Calculated properties

r²SCAN run on BaEuS6 (P-4, tetragonal) (remark: the magnetic order is undecided) finished: site magnetic moment (max.) = 6.85 Bohr magnetons, saturation magnetization = 0.44 T, min(E_non-FM) − EFM = 1 meV per magnetic atom
r²SCAN+rVV10 run on Pb2CrS2Br2 (I4/mmm, tetragonal) finished: site magnetic moment (max.) = 3.25 Bohr magnetons, saturation magnetization = 0.00 T
r²SCAN run on GdFe2H6 (F-43m) finished: site magnetic moment (max.) = 6.90 Bohr magnetons, saturation magnetization = 0.64 T, min(E_non-FM) − EFM = -18 meV per magnetic atom
r²SCAN run on LuTcB4 (P6/mmm, hexagonal) finished: site magnetic moment (max.) = 0.97 Bohr magnetons, saturation magnetization = 0.24 T, absolute value of the spin polarization at EF = 35 %, min(E_non-FM) − EFM = 30 meV per magnetic atom
r²SCAN run on UHf2C3 (Immm, orthorhombic) finished: site magnetic moment (max.) = 0.55 Bohr magnetons, saturation magnetization = 0.00 T, absolute value of the spin polarization at EF = 0.0 %, min(E_non-FM) − EFM = -9 meV per magnetic atom
r²SCAN run on CaGe3Sb3Te (P4/mmm, tetragonal) (remark: the magnetic order is undecided) finished: site magnetic moment (max.) = 0.08 Bohr magnetons, saturation magnetization = 0.02 T, absolute value of the spin polarization at EF = 3 %, min(E_non-FM) − EFM = 1 meV per magnetic atom
r²SCAN+rVV10 run on CaScGe (P4/nmm, tetragonal) finished: site magnetic moment (max.) = 0.46 Bohr magnetons, saturation magnetization = 0.16 T, absolute value of the spin polarization at EF = 98 %, min(E_non-FM) − EFM = 5 meV per magnetic atom
r²SCAN run on Sc2Mg (I4/mmm, tetragonal) finished: site magnetic moment (max.) = 0.38 Bohr magnetons, saturation magnetization = 0.18 T, absolute value of the spin polarization at EF = 25 %, min(E_non-FM) − EFM = 17.2 meV per magnetic atom
r²SCAN+D4 run on VO(OH)2 (Cmcm, orthorhombic) finished: site magnetic moment (max.) = 0.78 Bohr magnetons, saturation magnetization = 0.00 T, min(E_non-FM) − EFM = -8.9 meV per magnetic atom
r²SCAN+rVV10 run on BiMnCrTe4 (R3m) finished: site magnetic moment (max.) = 4.40 Bohr magnetons, saturation magnetization = 0.47 T, absolute value of the spin polarization at EF = 91 %, min(E_non-FM) − EFM = 9 meV per magnetic atom
HSE run on AuCrTeSe (R3m, rhombohedral) finished: site magnetic moment (max.) = 3.10 Bohr magnetons, saturation magnetization = 0.00 T, min(E_non-FM) − EFM = -1 meV per magnetic atom
r²SCAN+rVV10 run on beta-MnS (F-43m, cubic) finished: site magnetic moment (max.) = 4.09 Bohr magnetons, saturation magnetization = 0.00 T, min(E_non-FM) − EFM = -210 meV per magnetic atom; vs experiment: ordered moment 5 μB (β, for Mn, 4.7 K)
r²SCAN run on Zr3Ga (I-4) (remark: the magnetic order is undecided) finished: site magnetic moment (max.) = 0.17 Bohr magnetons, saturation magnetization = 0.08 T, absolute value of the spin polarization at EF = 14 %, min(E_non-FM) − EFM = 2.2 meV per magnetic atom
r²SCAN run on Cu2Mg(BO3)2 (Pnnm, orthorhombic) finished: site magnetic moment (max.) = 0.68 Bohr magnetons, saturation magnetization = 0.00 T, min(E_non-FM) − EFM = -37 meV per magnetic atom
r²SCAN run on V3CrP4 (P-6m2) finished: site magnetic moment (max.) = 0.97 Bohr magnetons, saturation magnetization = 0.00 T, absolute value of the spin polarization at EF = 0.0 %, min(E_non-FM) − EFM = -29 meV per magnetic atom
r²SCAN run on FePd3H (Pm-3m, cubic) finished: site magnetic moment (max.) = 3.67 Bohr magnetons, saturation magnetization = 0.00 T, absolute value of the spin polarization at EF = 0.0 %, min(E_non-FM) − EFM = -92 meV per magnetic atom
r²SCAN+rVV10 run on BiCr3S6 (C2/m, monoclinic) finished: site magnetic moment (max.) = 2.78 Bohr magnetons, saturation magnetization = 0.51 T, min(E_non-FM) − EFM = 8 meV per magnetic atom
r²SCAN run on cubic CoO (Fm-3m, cubic) finished: site magnetic moment (max.) = 2.51 Bohr magnetons, saturation magnetization = 0.00 T; vs experiment: ordered moment 3.8 μB (NaCl type, for Co, extrapolated to 0 K)